First-principles data

With DFT-r2SCAN, we obtain for Ce3CuSiS7 (P63) a distance to the next valence band of its spin of 0.00 eV and a distance to the valence top of the other spin of 1.02 eV.
With DFT-r2SCAN, we obtain for Li₂CuHgCl₆ (#1) a distance to the next valence band of its spin of 0.26 eV.
Calculations on RbGdFeO₃ (#11) with r²SCAN+U yield a distance to the next valence band of its spin of 0.16 eV.
Calculations on GdHoAg₂O₄ (#164) with DFT-r2SCAN yield a distance to the next valence band of its spin of 0.00 eV.
With DFT-r2SCAN, we obtain for BiPdTeO₆ (#163) a distance to the next valence band of its spin of 1.17 eV.
Calculations on Rb₃Cd₂PdF₉ (#164) with DFT-r2SCAN yield a distance to the next valence band of its spin of 0.18 eV.
Calculations on Tl₂ReCl₅F (#107) with r²SCAN+rVV10 yield a distance to the next valence band of its spin of 0.03 eV.
Calculations on AlNpO₃ (#167) with DFT-r2SCAN yield a distance to the next valence band of its spin of 0.01 eV.